Computed values

Q: What does r2SCAN-D4//ωB97X-D3(BJ) give for the gas-phase dissociation Sn(OH)(Me-amd) → Sn(OH) + Me-amd (Me-amd: N,N'-dimethylacetamidinato) (remark: not checked against measurements)?
A: The bond dissociation energy at 0 K is 3.35 eV.

Q: What does r²SCAN give for an In atom (bonded to 6 O; 3.82 Å from the defect) at an O vacancy holding two H (charge 0; as two H on metals; the missing O was bonded to 4 In; nearest metals In at 2.1 Å, In at 2.2 Å, In at 2.2 Å, In at 2.3 Å and Zn at 3.5 Å) in amorphous ternary oxide containing indium and zinc in a mole ratio of 1 to 1 (remark: such values missed their lab check, which had only other elements; a learned potential made the glass)?
A: The quadrupole coupling C_Q of ¹¹⁵In is 135 MHz and the field-gradient asymmetry η is 0.69.

Q: What does rev-vdW-DF2 with HSE06 band edges give for Al-site P (P_Al) in ordered In0.75Al0.25As (space group No. 215) (an ordered alloy, with the pure elements as reservoirs) (remark: not checked against measurements)?
A: The formation energy with Fermi level in mid gap is 2.36 eV and the most stable charge with Fermi level in mid gap is 2 e.

Task: estimate the B3LYP-D4/C-PCM result for the second transition state in the aqueous cleavage of the Si-Si bond of SiH(OH)2-SiH3 (a cluster model of silicon) by OH⁻ (3 further explicit waters, etchant at 1 mol/L, associative path; at this point: Si-Si breaks).
Answer: Si-Si distance (bond to the leaving group) 2.683 Å and magnitude of the imaginary frequency 107 cm-1